Computed values

ordered Zn0.5Hg0.5I2 (space group P-4m2), -1.6% strain applied along the [100] axis by PBE+D3(BJ) -> unit cell dimension c 12.65 Å, D_calc 5.713 g/cm³, average distance from each atom to its closest neighbor 2.730 Å, min. I–1NN distance 2.637 Å, distance from I to its farthest first-shell neighbor 2.820 Å, average Poisson strain 0.448 %